Calculated properties

dissociation of adsorbed CH₃C(CH)CH₂ into adsorbed CH₃C(CH)CH and H on Mo(321) by harmonic transition-state theory on rev-vdW-DF2 (remark: this method missed its lab check on barriers) -> log10 of the forward rate constant in s⁻¹ (200 °C) 9.7, log10 of the forward rate constant in s⁻¹ (300 °C) 10.3, log10 of the forward rate constant in s⁻¹ (400 °C) 10.7, log10 of the backward rate constant in s⁻¹ (300 °C, per site at unit coverages) 3.0
reaction CH3C(CH2)CHC(CH3)CH2O* → dmpd* + O* on Ru(0001), dmpd: 2,4-dimethylpentadienyl by harmonic transition-state theory on RPBE//rev-vdW-DF2 -> log10 of the forward rate constant in s⁻¹ (200 °C) 7.0, log10 of the forward rate constant in s⁻¹ (300 °C) 8.2, log10 of the forward rate constant in s⁻¹ (400 °C) 9.0, log10 of the backward rate constant in s⁻¹ (300 °C, per site at unit coverages) -2.5
reaction Rh(hfac)* + O* → Rh(CF3C(O)CC(CF3)O)* + OH* on Rh(111), hfac: hexafluoroacetylacetonate by harmonic transition-state theory on rev-vdW-DF2 (remark: this method missed its lab check on barriers) -> log10 of the forward rate constant in s⁻¹ (200 °C, per site at unit coverages) -4.4, log10 of the forward rate constant in s⁻¹ (300 °C, per site at unit coverages) -1.4, log10 of the forward rate constant in s⁻¹ (400 °C, per site at unit coverages) 0.7, log10 of the backward rate constant in s⁻¹ (300 °C, per site at unit coverages) 0.0